Computed values

| Formula | Symmetry | Case | experimental value | Theory | Result |
|---|---|---|---|---|---|
| RbAl₂Ge₂ (rubidium aluminum germanide) | I4/mmm | (001) surface plane | - | r²SCAN | surface energy 0.3 J/m² |
| Sr₂GaTaO₆ (strontium gallium tantalum oxide) | I4/m | - | - | r²SCAN | elongation of the equilibrium shape 1; flatness of the equilibrium shape 1.01; share of the equilibrium shape on its main form of face 37 %; mean surface energy of the equilibrium shape 1.36 J/m²; formation energy of a 5 nm particle -2.920 eV per atom; sphericity of the equilibrium shape 0.96 |
| In₃₁MoO₃₂ (indium molybdenum oxide) | I4mm | - | - | r²SCAN | bulk modulus 96 GPa |
| Nb₂C (niobium carbide) | P3̄m1 | - | Nb2C (β): formation enthalpy -195 kJ/mol (298.15 K) | GGA-PBEsol | formation energy -0.5 eV per atom |
| Cu3 Ge1 S4 | I4̄2m | (112) surface plane | - | r²SCAN | surface energy 0.6 J/m² |
| Mo2C | Pbcn | interstitial N | - | r²SCAN | binding energy of one added N atom -0.57 eV; volume that one added N atom takes up 4.2 Å³; change of the cell's net moment with one N atom added 0.00 μB |
| Gd3YTa12O36 | Cm | (010) surface | - | r²SCAN | surface energy 1.2 J/m² |
| intermetallic Ti₂Ni₃Zn | P6₃/mmc | (101̄2) surface plane, slab: large | - | r²SCAN | adsorption energy of O by r2SCAN -2.146 eV |
| Ba2ErO3Br | P4/nmm | no spin | - | r²SCAN | formation energy -3.2 eV per atom |
| SrB2S4 | P21/c | - | - | r²SCAN | electrons' distance to the next band at their edge 0.04 eV; holes' least distance to the next band, among the states near their edge 0.00 eV; hole mass in the lightest direction 0.65 mₑ; hole mass in the heaviest direction 9.62 mₑ; distance from the holes' edge to the other spin's 0.00 eV; holes' distance to the next band at their edge 0.06 eV |
| Sr₁₇Cu₁₈HgP₁₈ (strontium copper mercury phosphide) | P3̄m1 | (011̄1) surface plane | - | r²SCAN | surface energy 0.9 J/m² |
| Al1 Ge1 O3 | P3̄1m | - | - | r2SCAN+rVV10 | formation energy -2.5 eV per atom |
| LiTi2Ir3 | P-3m1 | - | - | r²SCAN | shear modulus 114 GPa; Young's modulus 292 GPa |
| intermetallic LaAu₂Al₂ | P4/nmm | (112) surface plane | - | r²SCAN | work function 3.8 eV |
| intermetallic Sr₂Mg₅Ag₅ | Pmmm | - | - | r2SCAN+rVV10 | density 5.00 g/cm³; energy above competing phases 23 meV/atom; cohesive energy 2.58 eV/atom; states at Fermi level 0.48 per eV per atom |
| Ge3Te4 | R-3m | - | - | rev-vdW-DF2 | volume 28 Å³ per atom |